Calculated properties

Within PET-OMAD-S (machine-learned potential), B2 MgSc [Pm-3m] is found to have a bulk modulus K of 47 GPa.

cubic ZrSnPt6 [Fm-3m, cubic] was studied in PET-OMAD-S (machine-learned potential), where its bulk modulus K equals 215 GPa.

SrCuIn3 [I4mm] was studied in PBEsol, where its bulk modulus K equals 54 GPa.

trigonal Ca2PI [P-3m1, trigonal] was studied in PET-OMat-S (machine-learned potential), where its bulk modulus K equals 31 GPa.